Simulation summary

compound, space group, system, theory, result
Mg₂Pd₅Ag₃Au₂ intermetallic, Cm, at 7.5 GPa, optB88-vdW, DOS within ~0.4 eV of E_F 0.346 states/eV per atom
tungsten vanadium oxide W₃VO₈, Pm, fixed Ti₃VO₈ cell, MS1, DOS within ~0.4 eV of E_F 0.433 states/eV per atom; spin polarisation near the Fermi level 4.21 %; largest local magnetic moment (spin contribution) 1.689 μ_B
TiSn₃TeS₇, Pm, -, r2SCAN+D3(BJ), DOS within ~0.4 eV of E_F 0.147 states/eV per atom
NbPt4Se8Te2, P3m1, -, HSE06+D3(BJ), DOS within ~0.4 eV of E_F 0.228 states/eV per atom